Calculated properties

Task: estimate the LAK ΔSCF on r²SCAN geometries result for an O atom (neighbours Ga at 1.92 Å (which has 6 O), In at 2.01 Å (5 O), In at 2.28 Å (6 O); 2.87 Å from the defect) at an O vacancy holding one H (charge +1; as H on metal; the missing O was bonded to 1 In, 1 Ga and 2 Zn; nearest metals Zn at 1.9 Å, Zn at 1.9 Å, In at 2.3 Å, Ga at 2.9 Å and Ga at 3.6 Å) in amorphous mixed oxide of indium, gallium and zinc in the atomic proportions 1:1:2 (remark: not checked against measurements; a learned potential made the glass; without the cell's charged background, about 0.2 eV higher per unit of positive charge).
Answer: EB(O 1s) − ⟨EB(O 1s, defect-free film)⟩ -0.94 eV